Simulation summary

compound & symmetry & method & volume [Å³ per atom] \\
\hline
Na2GdSi4 & Ima2 & PBE+U & 22.0 \\